DFT results

crystal	symmetry	system	method	remark	D(E) averaged from about 0.4 eV below to about 0.4 eV above EF [states/eV per atom]
WGeSi	Pm, monoclinic	-	GGA-PBE	-	0.210
InAu	P3m1, trigonal	-	LDA	-	0.344
NbTa2C3	Ima2, orthorhombic	-	WC	-	0.578
Re3WO12	Pmm2, orthorhombic	-	r²SCAN	doubtful	0.305
NbZrHf2O8	Amm2, orthorhombic	+1.5% uniaxial deformation along [100], cell otherwise fixed	GGA-PBE	doubtful	0.301
AlB6N4P3	Cm, monoclinic	-	GFN1-xTB (tight binding)	-	0.188
W3ZrGeSi7	I4mm	-	r²SCAN	-	0.257
YFeAsS	P4/nmm, tetragonal	nonmagnetic calculation	WC	-	0.583